Computed values

r2SCAN meta-GGA gives DyGe2Ru2 [I4/mmm] (elements: metals) a minimum site-exchange energy of two unlike atoms of 3.19 eV. r2SCAN meta-GGA predicts that ThIr2 [Fd-3m] (elements: metals) has a minimum site-exchange energy of two unlike atoms of 3.46 eV. r2SCAN meta-GGA gives Ni21Ga2B6 [Fm-3m] (elements: metals) a minimum site-exchange energy of two unlike atoms of 0.92 eV. r2SCAN meta-GGA predicts that B2 AlRh has a minimum site-exchange energy of two unlike atoms of 4.33 eV. r2SCAN meta-GGA predicts that Ga4LaPt3 [P4/mmm] has a minimum site-exchange energy of two unlike atoms of 0.77 eV. r2SCAN meta-GGA predicts that Hf4N3Zn [P6_3/mmc] has a minimum site-exchange energy of two unlike atoms of 2.54 eV. r2SCAN meta-GGA gives FeB-type SiZr (elements: metals) a minimum site-exchange energy of two unlike atoms of 5.68 eV. r2SCAN meta-GGA gives AcLi6Sb3 [R-3m] (elements: metals) a minimum site-exchange energy of two unlike atoms of 2.30 eV. r2SCAN meta-GGA predicts that FeGeNi [F-43m] (elements: metals) has a minimum site-exchange energy of two unlike atoms of 0.79 eV. r2SCAN meta-GGA predicts that Li5N3Zn2 [R3m] has a minimum site-exchange energy of two unlike atoms of 0.35 eV. r2SCAN meta-GGA gives Fe3Mn2Si5 [P4/mnc] (elements: metals) a minimum site-exchange energy of two unlike atoms of 0.44 eV. r2SCAN meta-GGA predicts that CoH2Hf [Cmcm] (elements: metals) has a minimum site-exchange energy of two unlike atoms of 3.72 eV. r2SCAN meta-GGA gives MoN4Ti4 [I4/m] a minimum site-exchange energy of two unlike atoms of 1.26 eV. r2SCAN meta-GGA gives BeMoN2 [P6_3mc] (elements: metals) a minimum site-exchange energy of two unlike atoms of 6.02 eV. r2SCAN meta-GGA predicts that Mn3FeAl4 [P4/mmm] has a minimum site-exchange energy of two unlike atoms of -0.24 eV. r2SCAN+rVV10 gives GaLaSb2 [C222_1] a minimum site-exchange energy of two unlike atoms of 0.85 eV. r2SCAN+rVV10 gives BaGa2Te4 [Cccm] (elements: metals) (remark: another defect is cheaper) a minimum site-exchange energy of two unlike atoms of 3.74 eV. r2SCAN meta-GGA gives Ge3Lu5 [I4/mcm] (remark: another defect is cheaper) a minimum site-exchange energy of two unlike atoms of 4.18 eV. r2SCAN meta-GGA gives CsCl-type CoZr (elements: metals) a minimum site-exchange energy of two unlike atoms of 3.12 eV. r2SCAN meta-GGA gives SrZn12 [I4/mmm] (elements: metals) a minimum site-exchange energy of two unlike atoms of 1.37 eV. r2SCAN meta-GGA gives CrSiTb [P4/nmm] (elements: metals) a minimum site-exchange energy of two unlike atoms of 2.98 eV. r2SCAN meta-GGA predicts that Sr2AgReO6 [P21/c] (elements: metals) has a minimum site-exchange energy of two unlike atoms of 0.74 eV. r2SCAN meta-GGA predicts that RhBe [Pm-3m] (elements: metals) has a minimum site-exchange energy of two unlike atoms of 2.71 eV. r2SCAN meta-GGA gives CoZr2 [I4/mcm] a minimum site-exchange energy of two unlike atoms of 2.21 eV.